Computed values

Calculations on tetragonal double perovskite Sr2CdWO6 (space group I4/m) with LDA yield a volume of 13.2 Å³ per atom. Experimentally, BiAlO3 (R3c) has a = 5.375, c = 13.393 Å (trigonal) and a density of 8.201 g/cm³ (perovskite, from unit-cell volume). Calculations on rhombohedral BiAlO₃ (space group R3c) with PBE+D3(BJ) yield a lattice constant a of 5.378 Å, a lattice constant c of 13.27 Å, a density of 8.508 g/cm³ and a mean distance to the nearest neighbour of 1.981 Å. Calculations on CuGe2SnO5 (space group P3m1) with rev-vdW-DF2 yield a density of states within about 0.2 eV of the Fermi level of 0.259 states/eV per atom. Calculations on InScAl2N4 (space group P-42m) with GGA-PBEsol (remark: doubtful) yield a hole mass (harmonic mean over directions) of 1.660 m_e.